DFT results

r2SCAN+U, at the ground state's structure run on Sr5(PO4)3Cl (P63/m) finished: predicted position of the Eu(II) 5d state below the host CB edge = 0.91 eV